Computed values

crystal	system	method	remark	result
unmodified copper (111)	ordered monolayer of the thiol C6H6S (R-SH → RS* + ½ H2, R = phenyl), 4.55 × 10¹⁴ molecules/cm², 2 per cell	BEEF-vdW on rev-vdW-DF2 geometries	not checked against measurements; without the metal adatoms that real thiolates bind	SAM formation energy per molecule vs the unfunctionalized surface and gas-phase precursor (negative if exothermic) -0.84 eV
alpha-phase Al₂O₃ with a clean exposed (0001) plane	ordered monolayer of the alcohol C8H18O (R-OH → RO* + H*, R = octyl, H* on a surface anion), 2.56 × 10¹⁴ molecules/cm², 1 per cell	r²SCAN+rVV10 on rev-vdW-DF2 geometries	not checked against measurements	SAM formation energy per molecule vs the unfunctionalized surface and gas-phase precursor (negative if exothermic) -2.36 eV
unmodified ruthenium (0001)	ordered monolayer of the phosphonic acid C11H26NO3P (R-PO(OH)2 → RPO3H* + ½ H2, R = 11-aminoundecyl), 4.54 × 10¹⁴ molecules/cm², 2 per cell	optB88-vdW on rev-vdW-DF2 geometries	not checked against measurements	SAM formation energy per molecule vs the unfunctionalized surface and gas-phase precursor (negative if exothermic) -3.53 eV
unmodified molybdenum (110)	ordered monolayer of the phosphonic acid C6H6F9O3P (R-PO(OH)2 → RPO3H* + ½ H2, R = 1H,1H,2H,2H-perfluorohexyl), 2.86 × 10¹⁴ molecules/cm², 1 per cell	optB88-vdW on rev-vdW-DF2 geometries	not checked against measurements	SAM formation energy per molecule vs the unfunctionalized surface and gas-phase precursor (negative if exothermic) -3.44 eV
pristine (001) facet of monoclinic-phase HfO₂	ordered monolayer of the alcohol C12H26O (R-OH → RO* + H*, R = dodecyl, H* on a surface anion), 2.53 × 10¹⁴ molecules/cm², 2 per cell	BEEF-vdW on rev-vdW-DF2 geometries	not checked against measurements; includes a rearrangement of the surface	SAM formation energy per molecule vs the unfunctionalized surface and gas-phase precursor (negative if exothermic) -2.46 eV
bare (101)-oriented anatase TiO₂ substrate	ordered monolayer of the phosphonic acid C4H11O3P (R-PO(OH)2 → RPO3H* + H*, R = butyl, H* on a surface anion), 3.45 × 10¹⁴ molecules/cm², 2 per cell	optB88-vdW on rev-vdW-DF2 geometries	not checked against measurements	SAM formation energy per molecule vs the unfunctionalized surface and gas-phase precursor (negative if exothermic) -2.70 eV
bare monoclinic WO3(001)	ordered monolayer of the sulfonic acid C18H38O3S (R-SO3H → RSO3* + H*, R = octadecyl, H* on a surface anion), 1.84 molecules per nm², 1 per cell	rev-vdW-DF2	not checked against measurements; protons moved, so the layer isn't quite the equation's product	SAM formation energy per molecule vs the unfunctionalized surface and gas-phase precursor (negative if exothermic) -2.57 eV; reaction energy per unit area relative to the uncoated surface and gas-phase molecules (negative = favorable) -4.7 eV/nm²
unmodified tungsten (110)	ordered monolayer of the carboxylic acid C13H26O2 (R-COOH → RCOO* + ½ H2, R = dodecyl), 4.72 × 10¹⁴ molecules/cm², 1 per cell	rev-vdW-DF2	not checked against measurements	SAM formation energy per molecule vs the unfunctionalized surface and gas-phase precursor (negative if exothermic) -3.12 eV; reaction energy per unit area relative to the uncoated surface and gas-phase molecules (negative = favorable) -14.7 eV/nm²; substrate work function before coating 5.07 eV
bare Cu2O(111)	ordered monolayer of the thiol C6HF5S (R-SH → RS* + H*, R = pentafluorophenyl, H* on a surface anion), 3.23 molecules per nm², 2 per cell	BEEF-vdW on rev-vdW-DF2 geometries	not checked against measurements; a non-stoichiometric surface may be more stable; the molecules pull a cation off the surface, and may etch it	SAM formation energy per molecule vs the unfunctionalized surface and gas-phase precursor (negative if exothermic) -1.89 eV
α-cristobalite SiO₂(101) slab with a single-silanol surface coverage of 4.9 per nm²	ordered monolayer of the silanetriol C4H12O3Si (O-H* + R-Si(OH)3 → O-Si(OH)2R* + H2O, R = butyl), 2.45 × 10¹⁴ molecules/cm², 1 per cell	rev-vdW-DF2	not checked against measurements; the silanes aren't cross-linked	SAM formation energy per molecule vs the unfunctionalized surface and gas-phase precursor (negative if exothermic) -1.08 eV; reaction energy per unit area relative to the uncoated surface and gas-phase molecules (negative = favorable) -2.7 eV/nm²
unmodified silver (111)	ordered monolayer of the thiol C6H6S (R-SH → RS* + ½ H2, R = phenyl), 3.47 × 10¹⁴ molecules/cm², 1 per cell	optB88-vdW on rev-vdW-DF2 geometries	not checked against measurements; without the metal adatoms that real thiolates bind	SAM formation energy per molecule vs the unfunctionalized surface and gas-phase precursor (negative if exothermic) -1.13 eV
unmodified cobalt (0001)	ordered monolayer of the phosphonic acid C11H23O3P (R-PO(OH)2 → RPO3H* + ½ H2, R = undec-10-enyl), 3.17 × 10¹⁴ molecules/cm², 1 per cell	rev-vdW-DF2	not checked against measurements	SAM formation energy per molecule vs the unfunctionalized surface and gas-phase precursor (negative if exothermic) -2.47 eV; reaction energy per unit area relative to the uncoated surface and gas-phase molecules (negative = favorable) -7.8 eV/nm²; substrate work function before coating 5.22 eV